Computed values

compound & symmetry & theory & electronic DOS in a window of about ±0.2 eV centered on the Fermi energy [states/eV per atom] \\
\hline
YTiZr6 & P-6m2 & r2SCAN & 0.706 \\